First-principles data

We ran PBEsol on tetragonal intermetallic Ta5VMo4(110) (P4/mmm, tetragonal) (6.8 Å thick layer) and found that its electronic DOS in a window of about ±0.2 eV centered on the Fermi energy is 1.100 states/eV per atom.
When L12 TiIr3 (Pm-3m) is calculated with r2SCAN, the electronic DOS in a window of about ±0.2 eV centered on the Fermi energy is 0.648 states/eV per atom and the average Fermi velocity is 4.910 10⁵ m/s.
When tetragonal intermetallic Ti3NbRu4(110) (P4/mmm, tetragonal) (4.3 Å thick layer) is calculated with PBEsol (remark: doubtful), the electronic DOS in a window of about ±0.2 eV centered on the Fermi energy is 0.725 states/eV per atom.
We ran HSE06 on monoclinic intermetallic AgSn2Bi(010) (P2_1/m, monoclinic) (13.0 Å thick layer) and found that its electronic DOS in a window of about ±0.2 eV centered on the Fermi energy is 0.521 states/eV per atom.